Calculated properties

- GaSb [F-43m], hydrostatic tensile loading: HSE06 on r2SCAN geometries (remark: not checked against measurements) theoretical strength in hydrostatic tension estimated at the r2SCAN peak-stress strain 8.10 GPa